DFT results

The (001) facet of palladium (Pd) (space group Fm-3m) (film thickness 5.9 Å) was studied in revPBE, where its mean density of states in a window of roughly ±0.2 eV centred on EF equals 2.278 states/eV per atom.
N1 P3 Ta2 Ti2 (space group I4/mmm) was studied in r²SCAN+rVV10, where its calculated energy band gap equals 0.00 eV.
Within DFT (LDA), the calcium phosphide Ca2P (space group R-3m) (remark: doubtful: it includes the strain energy of another functional's geometry) is found to have a ΔHf of -0.88 eV/atom.
Within DFT-PBE, Ge1 Ru4 Si3 (space group R3) is found to have a ΔHf of -0.51 eV/atom.
The (111) surface of L12 Ni3Fe (space group Pm-3m) (8.1 Å film) was studied in DFT-PBE, where its magnetic moment equals 1.18 μB per atom.
Within DFT-PBE, the (010) facet of magnesium cadmium zinc oxide MgCdZnO3 (space group Cm) (film thickness 8.3 Å) is found to have a conduction band minimum below the vacuum level of 4.26 eV.
A neutral Bi vacancy in tetragonal zircon BiVO4 (space group I41/amd) (36-atom cell) was studied in PBE+U, where its calculated widest DOS gap near the Fermi level EF equals 2.805 eV and its calculated HOMO-LUMO gap equals 0.000 eV.
A neutral Li vacancy in Li2MgPb (space group Fm-3m) (32-atom cell, from the pure elements) was studied in PBEsol+D3(BJ) (remark: doubtful: it includes the strain energy of another functional's geometry), where its defect formation enthalpy ΔHf equals 0.98 eV.
A neutral N vacancy in HfMoN2 (space group P3m1) (36-atom cell) was studied in DFT-r2SCAN, where its mean density of states in a window of roughly ±0.4 eV centred on EF equals 0.419 states/eV per atom.
Within WC, purple plague (Al2Au) (space group Fm-3m) is found to have a mean density of states in a window of roughly ±0.4 eV centred on EF of 0.297 states/eV per atom.
The (110) surface of Pb3SSeTe (space group I4mm) (9.3 Å film) was studied in DFT-PBE, where its calculated minimum direct band gap equals 0.735 eV.
Within DFT-r2SCAN, the zirconium niobium fluoride ZrNbF6 (space group Fm-3m) is found to have a lattice parameter along the a axis of 8.313 Å.